Calculations on antifluorite K2O [No. 225] with HSE yield a theoretical least direct gap of 3.66 eV.
Calculations on Cs2GeF6 [No. 225] with G0W0 with spin-orbit coupling yield a theoretical band gap of 11.27 eV.